When the reaction CH3* + H* → CH4(g) (recombinative desorption) at two neighbouring top atoms (Ge-CH3 and Sn-H) on otherwise H-covered Ge(111) (1.25 nm² cell) is calculated with r²SCAN+rVV10, the C-H distance at the transition state (a bond that the reaction forms) is 1.47 Å, the Ge-C distance at the transition state (a bond that the reaction breaks) is 2.20 Å, the Sn-H distance at the transition state (a bond that the reaction breaks) is 2.05 Å and the lower bound on the transition state's imaginary frequency is 1267 cm-1.